First-principles data

rVV10 run on C4H11NO2 in P21/c, at 1.5 GPa (remark: doubtful: two programs disagree under rVV10) finished: hole mass (harmonic mean over directions) = 1.504 m_e